DFT results

Compound, Symmetry, System, Theory, Remark, Cell volume per atom [Å³ per atom]
chalcopyrite copper gallium ditelluride, -, -, GGA-PBE, -, 28
WTiNb2O8, Cm, uniaxial strain ε = +1.5% along [001], GGA-PBEsol, -, 13
Ni5Pt, Cmmm, uniaxial strain ε = +2% along [001], MACE-MPA-0 (machine-learned potential), -, 12
Nb3WO8, Cmmm, +1.5% biaxial strain in the (100) plane, CHGNet 0.3.0 (machine-learned potential), doubtful: it relaxed to a cell whose proportions differ from the given one's by over 8%, 13